{"compound": "Fm-3m CeO2(110) on P-4m2 Ga2AsP(100) [zincblende (110)]", "method": "r²SCAN+rVV10 with HSE06 band edges", "valence band lineup (CeO2 measured from Ga2AsP) [eV]": -2.62, "conduction band lineup (CeO2 measured from Ga2AsP) [eV]": -0.90}
{"compound": "tetragonal CuGaS2 (110)/tetragonal Si3Ge (112) [diamond structure (110)] junction", "method": "r²SCAN+rVV10 with HSE06 band edges", "remark": "not checked against measurements", "valence band lineup (CuGaS2 measured from Si3Ge) [eV]": -0.91, "conduction band lineup (CuGaS2 measured from Si3Ge) [eV]": 0.45}
{"compound": "orthorhombic NaAlF4 (010)/Ruddlesden-Popper Ca3Ti2O7 (100) junction", "method": "r²SCAN+rVV10 with HSE06 band edges", "valence band lineup (NaAlF4 measured from Ca3Ti2O7) [eV]": -4.56, "conduction band lineup (NaAlF4 measured from Ca3Ti2O7) [eV]": 0.70}
{"compound": "tetragonal Sr3Ti2O7 (001)/tetragonal Si3Ge (110) [diamond structure (100)] junction", "method": "r²SCAN+rVV10 with HSE06 band edges", "valence band lineup (Sr3Ti2O7 measured from Si3Ge) [eV]": -3.37, "conduction band lineup (Sr3Ti2O7 measured from Si3Ge) [eV]": -0.74}
{"compound": "P4/nmm LaCuOS(001) on Pnma AlO2H(100)", "method": "r²SCAN+rVV10 with HSE06 band edges", "valence band lineup (LaCuOS measured from AlO2H) [eV]": 3.51, "conduction band lineup (LaCuOS measured from AlO2H) [eV]": -1.48}
{"compound": "cubic GaSb (110)/tetragonal InGaSb2 (112) [zincblende (110)] junction, fit 2", "method": "r²SCAN+rVV10", "remark": "not checked against measurements", "valence band lineup (GaSb measured from InGaSb2) [eV]": -0.07, "conduction band lineup (GaSb measured from InGaSb2) [eV]": 0.37}
{"compound": "cubic SiGe (110)/tetragonal InGaP2 (100) [zincblende (110)] junction", "method": "r²SCAN+rVV10 with HSE06 band edges", "remark": "not checked against measurements", "valence band lineup (SiGe measured from InGaP2) [eV]": 0.59, "conduction band lineup (SiGe measured from InGaP2) [eV]": -0.18}
{"compound": "orthorhombic Ba2ZnSb2 (010)/tetragonal Rb2CaH4 (001) junction", "method": "r²SCAN+rVV10 with HSE06 band edges", "valence band lineup (Ba2ZnSb2 measured from Rb2CaH4) [eV]": 2.57, "conduction band lineup (Ba2ZnSb2 measured from Rb2CaH4) [eV]": -1.25}
{"compound": "P-3m1 Pr2O3(0001) on Fm-3m Mg2Ge(111)", "method": "r²SCAN+rVV10 with HSE06 band edges", "remark": "4f levels left out", "valence band lineup (Pr2O3 measured from Mg2Ge) [eV]": -3.50, "conduction band lineup (Pr2O3 measured from Mg2Ge) [eV]": 1.28}
{"compound": "F-43m GaP(100) on P-4m2 Ga2AsP(001) [zincblende (100)], fit 4", "method": "r²SCAN+rVV10 with dielectric-dependent hybrid r²SCAN band edges", "remark": "not checked against measurements", "valence band lineup (GaP measured from Ga2AsP) [eV]": -0.32, "conduction band lineup (GaP measured from Ga2AsP) [eV]": 0.14}
{"compound": "F-43m BeSe(110) on Pnma InSbS3(001)", "method": "r²SCAN+rVV10 with HSE06 band edges", "valence band lineup (BeSe measured from InSbS3) [eV]": 0.19, "conduction band lineup (BeSe measured from InSbS3) [eV]": 1.38}
{"compound": "orthorhombic SrCaSn (101)/tetragonal Ca4Sb2O (001) junction", "method": "r²SCAN+rVV10 with HSE06 band edges", "valence band lineup (SrCaSn measured from Ca4Sb2O) [eV]": 0.50, "conduction band lineup (SrCaSn measured from Ca4Sb2O) [eV]": -0.25}